Calculated properties

Compound  Case  Method  Magnitude of the imaginary vibrational frequency [cm-1]  q_Hirshfeld (first reactant fragment) [e]  Excess of spin-up over spin-down electrons on the first reactant's atoms
transition state of the gas-phase abstraction Sc(Me-amd)3 + OH → Sc(CH3NC(CH2)NCH3)(Me-amd)2 + H2O  doublet path; Me-amd: N,N'-dimethylacetamidinate  ωB97X-D3(BJ)  1345  0.12  0.38
transition state of the gas-phase ligand exchange Co(acac)2 + SiCl4 → Co(acac)Cl + SiCl3OC(CH3)(CHC(CH3)(O))  quartet path, step 2 of 2; acac: acetylacetonate  ωB97X-D3(BJ)  74  0.23  2.92